Simulation summary

hexagonal C3Mo2W (P-6m2, no. 187), at 3 gigapascals by PET-OMAD-S (machine-learned potential) -> lowest optical phonon at the zone centre (negative if imaginary) 157.3 cm⁻¹
tetragonal ordered HfSn0.5Si0.5O4 (I-4m2, no. 119), +4.5% (100) biaxial strain by r²SCAN -> lowest optical phonon at the zone centre (negative if imaginary) -35.30 cm⁻¹, mean electronic relative permittivity 4.057, long-wavelength refractive index (mean over directions) 2.014
monoclinic Al4OsRu (C2/m, no. 12) by PET-MAD-S 1.6 (machine-learned potential) -> lowest optical phonon at the zone centre (negative if imaginary) 125.8 cm⁻¹
hexagonal Mn5Sn3 (P6_3/mcm, no. 193) by PET-OMat-S (machine-learned potential) -> lowest optical phonon at the zone centre (negative if imaginary) 57.83 cm⁻¹
rhombohedral GeHfN2 (R-3m, no. 166) by SevenNet-l3i5 (machine-learned potential) -> lowest optical phonon at the zone centre (negative if imaginary) -168.6 cm⁻¹
ThAu2Al2 (P4/nmm) by GGA-PBEsol -> lowest optical phonon at the zone centre (negative if imaginary) 56.94 cm⁻¹
tetragonal ordered GaSb0.25As0.5P0.25 (P-42m, no. 111) by GFN1-xTB (tight binding) -> lowest optical phonon at the zone centre (negative if imaginary) 53.34 cm⁻¹
trigonal CeO3Sr (P3m1, no. 156), +2.4% (0001) biaxial strain by GGA-PBE -> lowest optical phonon at the zone centre (negative if imaginary) 103.1 cm⁻¹, mean electronic relative permittivity 5.873, long-wavelength refractive index (mean over directions) 2.424
trigonal ordered In0.5Ga0.5As (P3m1, no. 156) by PET-OMat-S (machine-learned potential) -> lowest optical phonon at the zone centre (negative if imaginary) 43.36 cm⁻¹
SnSi3O8 (P-4m2) by rigid-ion Morse (force field) -> lowest optical phonon at the zone centre (negative if imaginary) -58.67 cm⁻¹
MnFeAlSb (P21) by SevenNet-0 (machine-learned potential) -> lowest optical phonon at the zone centre (negative if imaginary) 79.16 cm⁻¹
trigonal ordered ZnSe0.5Te0.5 (P3m1, no. 156) by GGA-PBEsol -> lowest optical phonon at the zone centre (negative if imaginary) 41.26 cm⁻¹
cubic BiK3 (Fm-3m, no. 225), uniaxial [110] strain of +2%, laterally clamped by GGA-PBEsol -> lowest optical phonon at the zone centre (negative if imaginary) 46.58 cm⁻¹
trigonal ordered Ga0.5Al0.5P (P3m1, no. 156), +0.8% [0001] uniaxial strain by GFN1-xTB (tight binding) -> lowest optical phonon at the zone centre (negative if imaginary) 82.36 cm⁻¹
cubic Zn3Zr (Pm-3m, no. 221) by DFT-LDA -> lowest optical phonon at the zone centre (negative if imaginary) 105.7 cm⁻¹
trigonal N3Sc2Y (P-3m1, no. 164) by GGA-PBEsol -> lowest optical phonon at the zone centre (negative if imaginary) 94.02 cm⁻¹
cubic S3W (Pm-3m, no. 221) by r²SCAN (remark: doubtful) -> lowest optical phonon at the zone centre (negative if imaginary) -63.62 cm⁻¹
trigonal Au3KO2 (P-3m1, no. 164), in the RbAu3O2 lattice by GGA-PBE -> lowest optical phonon at the zone centre (negative if imaginary) -28.39 cm⁻¹
MgZn2S2Se (P3m1) by SevenNet-0 (machine-learned potential) -> lowest optical phonon at the zone centre (negative if imaginary) 33.34 cm⁻¹
tetragonal AuHf2 (I4/mmm, no. 139) by MACE-MPA-0 (machine-learned potential) -> lowest optical phonon at the zone centre (negative if imaginary) 78.43 cm⁻¹
orthorhombic Pd5Pt3 (Cmm2, no. 35) by MACE-MPA-0 (machine-learned potential) -> lowest optical phonon at the zone centre (negative if imaginary) 81.89 cm⁻¹
L10 PtZn by GGA-PBE -> lowest optical phonon at the zone centre (negative if imaginary) 147.5 cm⁻¹
orthorhombic AsIn3Sb2 (Imm2, no. 44), -1.5% [100] uniaxial strain by GGA-PBE -> lowest optical phonon at the zone centre (negative if imaginary) 39.29 cm⁻¹
GeS, 2D form, uniaxial strain of -1.5% parallel to the shortest primitive vector by SevenNet-0 (machine-learned potential) -> lowest optical phonon at the zone centre (negative if imaginary) 58.60 cm⁻¹